Simulation summary

DFT-r2SCAN predicts that tetragonal MgBO2F (I-42m) has a density of 3.34 g/cm³ and a cohesive energy of 5.78 eV/atom. DFT-r2SCAN gives tetragonal Sr2LaO3 (I4/mmm) a density of 5.85 g/cm³, an energy above competing phases of 21 meV/atom, a cohesive energy of 5.67 eV/atom and a states at Fermi level of 0.16 per eV per atom. DFT-r2SCAN gives triclinic GeNbO4 (P-1) a density of 4.11 g/cm³, an energy above competing phases of 34 meV/atom and a cohesive energy of 5.95 eV/atom. DFT-r2SCAN gives TbTiVN4 (P-1) a density of 5.45 g/cm³ and an energy above competing phases of -4 meV/atom. r2SCAN+rVV10 predicts that ScWAs3 (P21/m) has a density of 8.33 g/cm³, an energy above competing phases of 87 meV/atom, a cohesive energy of 4.97 eV/atom and a states at Fermi level of 0.19 per eV per atom. r2SCAN+rVV10 gives K2NiC25N(PF6)F4 (P1) a density of 2.19 g/cm³, an energy above competing phases of 91 meV/atom and a cohesive energy of 6.34 eV/atom. r2SCAN+rVV10 gives Cu18Zn2O15 (I41/a) a density of 6.07 g/cm³, an energy above competing phases of 57 meV/atom and a cohesive energy of 4.17 eV/atom. DFT-r2SCAN gives tetragonal Y2MoO5 (P4/m) a density of 5.58 g/cm³, an energy above competing phases of 29 meV/atom and a cohesive energy of 6.75 eV/atom. DFT-r2SCAN gives monoclinic Mn2IrPd2Be (Pm) a density of 10.84 g/cm³, a cohesive energy of 4.58 eV/atom and a states at Fermi level of 0.494 per eV per atom. DFT-r2SCAN gives La2Zn2BN3 (Immm) a density of 6.11 g/cm³, an energy above competing phases of 131 meV/atom, a cohesive energy of 4.99 eV/atom and a states at Fermi level of 0.07 per eV per atom. DFT-r2SCAN gives hexagonal NaHgSb (P6_3mc) a density of 7.30 g/cm³, an energy above competing phases of -36 meV/atom, a cohesive energy of 1.71 eV/atom and a states at Fermi level of 0.04 per eV per atom. r2SCAN+U gives orthorhombic Ni2CoMoO6 (Pna2_1) a density of 5.66 g/cm³ and an energy above competing phases of 80 meV/atom. DFT-r2SCAN predicts that orthorhombic Sr3SnOS4 (Pnma) has a density of 3.71 g/cm³, an energy above competing phases of 140 meV/atom and a cohesive energy of 4.50 eV/atom. DFT-r2SCAN predicts that Ba2RuNbO6 (Pm-3m) has a density of 7.01 g/cm³, an energy above competing phases of 27 meV/atom, a cohesive energy of 6.06 eV/atom and a states at Fermi level of 0.15 per eV per atom. r2SCAN+rVV10 gives Te2S5 (P2/c) a density of 3.48 g/cm³, an energy above competing phases of 50 meV/atom and a cohesive energy of 2.86 eV/atom. r2SCAN+U predicts that triclinic InMoO3 (P-1) has a density of 6.65 g/cm³ and an energy above competing phases of 92 meV/atom. r2SCAN+U+rVV10 gives CoSn2O6 (P42/mnm) a density of 6.68 g/cm³ and an energy above competing phases of 116 meV/atom. r2SCAN+rVV10 predicts that trigonal Ni2MoS5 (P3m1) has a density of 4.74 g/cm³, an energy above competing phases of 59 meV/atom, a cohesive energy of 4.52 eV/atom and a states at Fermi level of 0.24 per eV per atom. r2SCAN+rVV10 predicts that trigonal HgNiSe2 (P-3m1) has a density of 8.18 g/cm³, an energy above competing phases of 117 meV/atom and a cohesive energy of 2.97 eV/atom. DFT-r2SCAN gives cubic Sr4S3 (I-43d) a density of 3.99 g/cm³, an energy above competing phases of 363 meV/atom, a cohesive energy of 4.04 eV/atom and a states at Fermi level of 0.44 per eV per atom. DFT-r2SCAN gives monoclinic Pt2IrO6 (P2/m) a density of 11.72 g/cm³, an energy above competing phases of 3 meV/atom, a cohesive energy of 4.68 eV/atom and a states at Fermi level of 0.19 per eV per atom. DFT-r2SCAN gives rhombohedral Na4InO2F3 (R-3m) a density of 4.05 g/cm³, an energy above competing phases of 0 meV/atom and a cohesive energy of 4.03 eV/atom. r2SCAN+rVV10 gives monoclinic Ir2MoO7 (P2_1/c) a density of 8.89 g/cm³, an energy above competing phases of 28 meV/atom, a cohesive energy of 5.51 eV/atom and a states at Fermi level of 0.32 per eV per atom. r2SCAN+U predicts that triclinic Cu2FeAlO5 (P-1) has a density of 5.25 g/cm³ and an energy above competing phases of 44 meV/atom. r2SCAN+rVV10 gives orthorhombic FeGa2S5 (Pnma) a density of 3.66 g/cm³, an energy above competing phases of 132 meV/atom and a cohesive energy of 3.89 eV/atom. DFT-r2SCAN predicts that tetragonal Hf2SnO2 (I4/mmm) has a density of 10.87 g/cm³, an energy above competing phases of 151 meV/atom, a cohesive energy of 6.62 eV/atom and a states at Fermi level of 0.35 per eV per atom. r2SCAN+rVV10 predicts that triclinic PdIn2SiSe6 (P-1) has a density of 5.45 g/cm³, an energy above competing phases of 39 meV/atom and a cohesive energy of 3.60 eV/atom. DFT-r2SCAN predicts that monoclinic CuNbO3 (P2) (no spin) has a density of 5.00 g/cm³ and a cohesive energy of 5.92 eV/atom. DFT-r2SCAN gives orthorhombic GdGaO2 (Pmc2_1) a density of 7.12 g/cm³, an energy above competing phases of 109 meV/atom, a cohesive energy of 5.82 eV/atom and a states at Fermi level of 0.07 per eV per atom. r2SCAN+U predicts that rhombohedral Fe3MoO6 (R3) has a density of 5.62 g/cm³ and an energy above competing phases of 20 meV/atom. Experiment gives Cs2S (Pnma) a density of 4.19 g/cm³ (direct density measurement) and a cohesive energy of 2.74 eV per atom (heats of formation). r2SCAN+rVV10 gives hexagonal cesium sulfide (Cs2S) (P6_3/mmc) a density of 3.75 g/cm³, an energy above competing phases of 199 meV/atom and a cohesive energy of 2.62 eV/atom. DFT-r2SCAN predicts that tetragonal Nd13Co18H24 (P4/mmm) has a density of 6.64 g/cm³, an energy above competing phases of 50 meV/atom and a states at Fermi level of 0.46 per eV per atom.